* NdTiGe (P4/nmm): PBEsol computed VBM–CBM gap 0.00 eV
* Pt2PdTe6, (11-20) film, about 10 Å thick ({10-10} on the underlying hexagonal axes): PBEsol computed VBM–CBM gap 0.00 eV
* monoclinic Sr$_2$Ag$_2$In (C2/c): HSE12s computed VBM–CBM gap 0.00 eV
* monoclinic Sr$_4$Cu$_2$Al$_3$ (C2/m), (110) facet, 7.8 Å thick film: HSEsol computed VBM–CBM gap 0.00 eV